formula & space group & system & theory & remark & result \\
\hline
α-TeO2 & P41212 & (001) surface, 9.3 Å film & r²SCAN & - & valence band maximum below the vacuum level 5.44 eV \\
orthorhombic hafnium orthosilicate & Cmmm & point defect v$_\text{Si}^{×}$, 24-atom simulation cell, with respect to the elemental phases & WC & doubtful: it includes the strain energy of another functional's geometry & energy of formation 12.14 eV \\
hexagonal TiMoCo$_{6}$ & P-6m2 & point defect v$_\text{Co}^{×}$ (site 1 of 2), 24 atoms per supercell & AM05 & - & electronic density of states near the Fermi level (within about 0.4 eV) 1.254 states/eV per atom \\
orthorhombic AuCu$_{2}$Sn & Cmcm & - & PBE & - & electronic density of states near the Fermi level (within about 0.2 eV) 0.273 states/eV per atom \\
Pb3Si5 & R3m & - & PBE & - & formation enthalpy 0.38 eV atom⁻¹ \\
cubic Ir$_{2}$Pb$_{2}$O$_{7}$ & Fd-3m & point defect v$_\text{O}^{×}$ (4-fold site), 44-atom simulation cell, with respect to the elemental phases & PBEsol & - & energy of formation 0.67 eV \\
orthorhombic Ag$_{3}$In & Cmmm & point defect v$_\text{Ag}^{×}$ (site 1 of 2), 32-atom simulation cell, +0.5% equibiaxial strain parallel to (110) & PBEsol & - & electronic density of states near the Fermi level (within about 0.4 eV) 0.313 states/eV per atom \\
CrIBr2 & - & sheet & WC & - & valence band maximum below the vacuum level 5.91 eV \\